At the GLLB-SC level, CuPt-ordered GaAlAs2 [R3m] shows a CBM effective mass of 0.08 m_e.
According to PBE, Li$_{2}$MgO$_{8}$P$_{2}$Pb [P-3] (-1.6% [11-20] uniaxial strain) (remark: doubtful) has a CBM effective mass of 1.97 m_e.
At the PBE+D3(BJ) level, ordered Sn$_{0.5}$Si$_{0.5}$O$_{2}$ [I4$_{1}$md] (-0.5% [001] uniaxial strain) shows a CBM effective mass of 0.27 m_e.
According to r2SCAN+rVV10, CdZnNbVO7 [P1] (remark: doubtful) has a CBM effective mass of 1.92 m_e.
According to PBE+D3(BJ), Br$_{5}$Cl$_{3}$HfTi [P1] (-1.5% (001) biaxial strain) (remark: doubtful) has a CBM effective mass of 3.81 m_e.
According to GFN1-xTB (tight binding), MoSSe [P-6m2] (shear strain of +2.25% between the [11-20] and [1-100] directions) has a CBM effective mass of 0.81 m_e.
According to LDA, ordered Mg$_{0.4}$Zn$_{0.6}$O [R3m] (pressure: 4.5 GPa) has a CBM effective mass of 0.24 m_e.
According to vdW-DF, BaTeSe [Fmmm] has a CBM effective mass of 0.42 m_e.
According to PBE, BaCl$_{2}$O$_{2}$Zr [P4mm] (pressure: 8 GPa) has a CBM effective mass of 0.72 m_e.
According to PBE+D3(BJ), Al8Se5S3 [Pm] (+2.4% biaxial strain in the (001) plane, other dimensions held) has a CBM effective mass of 0.49 m_e.
According to r2SCAN, rhombohedral ZnCdGaSc3O8 [#160] has a CBM effective mass of 0.34 m_e.
According to LDA, PbCaZr2O6 [I-42m] (remark: doubtful) has a CBM effective mass of 0.49 m_e.
According to PBE, BaZrSi3O9 [P-6c2] (on the lattice of BaTiSi3O9) has a CBM effective mass of 0.63 m_e.
At the PBEsol level, C$_{9}$Ge$_{5}$SiSn$_{3}$ [P31m] (-1% (0001) biaxial strain) shows a CBM effective mass of 0.32 m_e.
At the rev-vdW-DF2 level, WMoSe2Te2 [P-6m2] shows a CBM effective mass of 0.70 m_e.
According to PBE+SOC, ordered W$_{0.5}$Mo$_{0.5}$Te$_{2}$ [P-6m2] has a CBM effective mass of 0.46 m_e.
At the r2SCAN level, CuCNO [R3m] shows a CBM effective mass of 0.62 m_e.
At the PBE level, C$_{2}$SiTi [P3m1] shows a CBM effective mass of 0.93 m_e.
According to LDA, Al$_{5}$N$_{6}$Y [P4/mmm] has a CBM effective mass of 0.12 m_e.
According to r2SCAN, Ca3SiSe [Imma] has a CBM effective mass of 0.55 m_e.
At the r2SCAN+D3(BJ) level, GaN$_{3}$ScY [P3m1] shows a CBM effective mass of 0.38 m_e.
According to PBE+D3(BJ), AgAlCl2Br2 [Cm] has a CBM effective mass of 0.35 m_e.
According to PBEsol, Bi$_{4}$O$_{3}$S$_{3}$ [P2/m] has a CBM effective mass of 0.24 m_e.
At the r2SCAN+rVV10 level, In2Ga2SeTe3 [Fmm2] shows a CBM effective mass of 0.20 m_e.
According to r2SCAN, HfO$_{8}$Ti$_{2}$Zr [P2] (+1% [010] uniaxial strain) has a CBM effective mass of 2.20 m_e.
At the r2SCAN level, O$_{5}$TaV [P2$_{1}$/m] (pressure: 1.5 GPa) (remark: doubtful) shows a CBM effective mass of 3.03 m_e.
According to GFN1-xTB (tight binding), ordered MoS$_{1.75}$Se$_{0.25}$ [P3m1] (remark: doubtful: it relaxed to a cell whose proportions differ from the given one's by over 8%) has a CBM effective mass of 0.81 m_e.
According to r2SCAN, GeSi$_{2}$ [C2/m] (-3% [100] uniaxial strain) has a CBM effective mass of 0.28 m_e.
At the PBE+D3 level, Bi$_{3}$SSbTe$_{5}$ [P1] (remark: doubtful: the gap is so narrow that the bands may be inverted) shows a CBM effective mass of 0.14 m_e.
According to LAK, BaO$_{6}$SrZr$_{2}$ [P4/mmm] (+1.6% [100] uniaxial strain) (remark: doubtful: the result may have an error that comes from the set-up or the analysis) has a CBM effective mass of 0.52 m_e.
At the optB88-vdW level, baddeleyite-type HfO$_{2}$ (shear strain of +3.6% between the [001] and [010] directions) shows a CBM effective mass of 1.52 m_e.
At the rev-vdW-DF2 level, GaGe$_{2}$S$_{5}$Sb [P3m1] (remark: doubtful: the gap is so narrow that the bands may be inverted) shows a CBM effective mass of 0.27 m_e.